Simulation summary

DFT-HSE06 run on trigonal NbVN2 (space group #156) (remark: without LO-TO splitting) finished: top zone-centre optical mode = 681 cm-1
DFT-HSE06 run on tetragonal Pt3IrSi2 (space group #115) (remark: without LO-TO splitting) finished: top zone-centre optical mode = 438 cm-1
DFT-PBEsol run on rhombohedral In2Al5As4Sb3 (space group #160) (remark: without LO-TO splitting) finished: top zone-centre optical mode = 363 cm-1
DFT-PBEsol run on Ti4C2SSe (space group P-6m2) (remark: without LO-TO splitting) finished: top zone-centre optical mode = 619 cm-1
DFT-r2SCAN run on Cd3MgS2Se2 (space group R3m) (remark: without LO-TO splitting) finished: top zone-centre optical mode = 360 cm-1
DFT-PBEsol run on BaRaCaSeO6 (space group F-43m) (remark: without LO-TO splitting) finished: top zone-centre optical mode = 690 cm-1
DFT-HSE06 run on orthorhombic TiVW2 (space group #65) (remark: without LO-TO splitting) finished: top zone-centre optical mode = 256 cm-1
DFT-PBEsol run on tetragonal ZnIn2 (space group #140) (remark: without LO-TO splitting) finished: top zone-centre optical mode = 160 cm-1
DFT-r2SCAN run on rhombohedral Ag3TaSSe3 (space group #160) (remark: without LO-TO splitting) finished: top zone-centre optical mode = 384 cm-1
DFT-HSE06 run on NbFe4Pd (space group F-43m) (remark: without LO-TO splitting) finished: top zone-centre optical mode = 340 cm-1
DFT-r2SCAN run on YGaF6 (space group Fm-3m) (remark: without LO-TO splitting) finished: top zone-centre optical mode = 654 cm-1
DFT-PBEsol run on Mg4IrCu (space group I422), at 2.5 GPa (remark: without LO-TO splitting) finished: top zone-centre optical mode = 314 cm-1
DFT-HSE06 run on ZrAuCuZn (space group F-43m) (remark: without LO-TO splitting) finished: top zone-centre optical mode = 190 cm-1
DFT-r2SCAN run on rhombohedral CdAl4Sb4Te (space group #160) (remark: without LO-TO splitting) finished: top zone-centre optical mode = 331 cm-1
DFT-HSE06 run on rhombohedral Ba4As2HBr (space group #166), -1.5% (0001) biaxial strain (remark: without LO-TO splitting) finished: top zone-centre optical mode = 587 cm-1
PET-MAD-S 1.6 (machine-learned potential) run on trigonal MgCd2Zn3Se6 (space group #156) (remark: without LO-TO splitting) finished: top zone-centre optical mode = 320 cm-1
DFT-HSE06 run on rhombohedral KNa2BiBr6 (space group #146), -0.8% (0001) biaxial strain (remark: without LO-TO splitting) finished: top zone-centre optical mode = 165 cm-1
rVV10 run on monoclinic Al4TeSe2S (space group #6) (remark: without LO-TO splitting) finished: top zone-centre optical mode = 441 cm-1
PET-OMat-S (machine-learned potential) run on cubic HfFe5 (space group #216) (remark: without LO-TO splitting) finished: top zone-centre optical mode = 388 cm-1
DFT-PBEsol run on hexagonal Sc2PBi (space group #194) (remark: without LO-TO splitting) finished: top zone-centre optical mode = 337 cm-1
GFN1-xTB (tight binding) run on trigonal TiGe3C4 (space group #156) (remark: without LO-TO splitting) finished: top zone-centre optical mode = 743 cm-1
r2SCAN+D3(BJ) run on monoclinic iodyl fluoride (space group #9), (010)-plane biaxial strain: +3%, cell clamped out of plane (remark: doubtful: it relaxed to a cell whose proportions differ from the given one's by over 8%; without LO-TO splitting) finished: top zone-centre optical mode = 893 cm-1
DFT-PBEsol run on orthorhombic Ti4Co3Cu (space group #47), [100], [010] shear strain component = +1.5% (remark: without LO-TO splitting) finished: top zone-centre optical mode = 305 cm-1
DFT-PBEsol run on GaAl4AsSb4 (space group R3m), +1.5% biaxial strain in the (0001) plane (remark: without LO-TO splitting) finished: top zone-centre optical mode = 346 cm-1